| Crystal | Space group | Case | Theory | Result |
|---|---|---|---|---|
| KAuCdS2 (potassium gold cadmium sulfide) | P2/c, No. 13 | (010) surface, 21.4 Å thick film | HSE06 hybrid DFT | mean NN distance 2.554 Å; extent of the slab's atomic coordinates along the surface normal 20.88 Å; min. internuclear distance 2.312 Å |
| BiAlTe3 (bismuth aluminum telluride) | P2_1/m, No. 11 | (010) surface, 12.4 Å thick film | HSE06 hybrid DFT | mean NN distance 2.727 Å; extent of the slab's atomic coordinates along the surface normal 11.66 Å; min. internuclear distance 2.568 Å |
| IrPtGe4 (iridium platinum germanide) | I4_1/amd, No. 141 | (110) surface, 6.3 Å thick film | r2SCAN meta-GGA | mean NN distance 2.499 Å; extent of the slab's atomic coordinates along the surface normal 4.354 Å; min. internuclear distance 2.434 Å |
| intermetallic MgAu6Zn5 | Immm, No. 71 | (001) surface, 19.7 Å thick film | r2SCAN meta-GGA | mean NN distance 2.711 Å; extent of the slab's atomic coordinates along the surface normal 17.81 Å; min. internuclear distance 2.680 Å |
| BaSrW2O8 (barium strontium tungsten oxide) | I-4m2, No. 119 | (100) surface, 7.8 Å thick film | HSE06 hybrid DFT | mean NN distance 1.901 Å; extent of the slab's atomic coordinates along the surface normal 6.706 Å; min. internuclear distance 1.738 Å |
| intermetallic Fe4Ir | - | (110) slab, roughly 9 Å in thickness, a {310} face of the cubic parent, outermost iron substituted with ruthenium | GGA-PBEsol | mean NN distance 2.437 Å; out-of-plane distance between the outermost atoms 8.253 Å; d_NN between a substituted site and the rest of the film 2.393 Å |
| Sc5SiSe4 | I4/m, No. 87 | (100) surface, 8.6 Å thick film | r2SCAN meta-GGA | mean NN distance 2.610 Å; extent of the slab's atomic coordinates along the surface normal 8.025 Å; min. internuclear distance 2.534 Å |
| intermetallic Hf2Zn | I4/mmm, No. 139 | (100) surface, 9.6 Å thick film | r2SCAN meta-GGA | mean NN distance 2.840 Å; extent of the slab's atomic coordinates along the surface normal 7.920 Å; min. internuclear distance 2.818 Å |
| MgAg2GeS4 | I-4 | (100) surface, 11.3 Å film | HSE06 hybrid DFT | mean NN distance 2.297 Å; extent of the slab's atomic coordinates along the surface normal 11.79 Å; min. internuclear distance 2.141 Å |
| intermetallic MgYPt2 | Fm-3m, No. 225 | (110) surface, 7.0 Å thick film | r2SCAN meta-GGA | mean NN distance 2.802 Å; extent of the slab's atomic coordinates along the surface normal 4.852 Å; min. internuclear distance 2.732 Å |
| Y2ZnIn | Fm-3m | (110) surface, 12.8 Å film | r2SCAN meta-GGA | mean NN distance 3.135 Å; extent of the slab's atomic coordinates along the surface normal 10.64 Å; min. internuclear distance 3.065 Å |
| intermetallic TaGa2Al | - | (100) slab, ~11 Å slab cut parallel to {110} of the tetragonal parent structure, with Cd occupying the outermost Al sites | GGA-PBEsol | mean NN distance 2.685 Å; out-of-plane distance between the outermost atoms 10.23 Å; d_NN between a substituted site and the rest of the film 2.917 Å |
| AgGaP2Se6 | P-31c | sheet, 2 layers | HSE06+D3 | mean NN distance 2.298 Å; out-of-plane distance between the outermost atoms 10.25 Å; mean spacing of neighbouring layers 6.821 Å |
| Ba2CoN2 (barium cobalt nitride) | - | (001) slab, about 13 Å thick, orientation given in the ordered crystal's axes, with oxygen in place of the outermost nitrogen | GGA-PBEsol | mean NN distance 2.173 Å; out-of-plane distance between the outermost atoms 10.01 Å; d_NN between a substituted site and the rest of the film 1.812 Å |
| intermetallic RhPt | I4_1/amd, No. 141 | (110) surface, 8.2 Å thick film | r2SCAN meta-GGA | mean NN distance 2.625 Å; extent of the slab's atomic coordinates along the surface normal 6.648 Å; min. internuclear distance 2.583 Å |
| Ti2Ge | - | (10-10) film, about 12 Å thick, with Ni for the outermost Ti | GGA-PBEsol | mean NN distance 2.503 Å; out-of-plane distance between the outermost atoms 10.24 Å; d_NN between a substituted site and the rest of the film 2.259 Å |